DFT results

(0001) face of beta-Si3N4 bearing 6.0 fluorine atoms and 6.0 NH groups per square nanometer, etch step (*N)2SiF2 + HF(g) + HF(g) → (*N)SiF3 + *NH + HF(g) (HF breaking the Si-N back bond, with a second HF as the proton's relay; once the site has reacted with 1 HF; the site also has a dative bond to *NH2), in-plane cell area of 1.50 nm²; HSE06-D3(BJ)//r²SCAN+rVV10 (remark: r2SCAN+rVV10 missed its lab check on barriers; a higher saddle may lie on the way; a lower path may exist; other bonds change too); E(TS) − E(adsorbed products) 2.41 eV